| Formula | Symmetry | System | Functional | Result |
|---|---|---|---|---|
| ZrGe2O6 | P-31m, no. 162 | - | r2SCAN+rVV10 | lattice contribution to the thermal conductivity along a at 300 K (Boltzmann transport, r2SCAN functional) 19.16 W m-1 K-1; κ_lat,b (300 K, BTE, r2SCAN) 19.16 W m-1 K-1; κL along c at 300 K (r2SCAN-BTE) 17.24 W m-1 K-1; thermal-conductivity-weighted median phonon mean free path at 300 K from r2SCAN BTE calculations 57.3 nm; Tr(κL)/3 of the isotopically pure material at 300 K (BTE, r2SCAN functional) 19.00 W m-1 K-1; relative weight of four-phonon processes in the scattering of heat-conducting phonons at 300 K (r2SCAN Boltzmann transport) 2.0 % |
| SrHfP2 | R-3m | (10-14) surface | DFT (r2SCAN) | work function Φ 3.74 eV |
| silver zinc indium selenide (AgZnInSe3) | Cm, no. 8 | - | r2SCAN+rVV10 | formation energy from the elements -0.59 eV atom⁻¹ |
| Sr4(CN2)N2 | Pnma, no. 62 | - | hybrid DFT (HSE06) | computed VBM–CBM gap 2.22 eV |